Simulation summary

crystal & space group & theory & mean atoms-in-molecules (AIM) basin volume for Mg [Å3] & mean atoms-in-molecules (AIM) basin volume for Mn [Å3] & mean atoms-in-molecules (AIM) basin volume for Al [Å3] \\
\hline
Mg14MnAl & P-6m2 & r2SCAN meta-GGA & 15.7 & 57.7 & 51.7 \\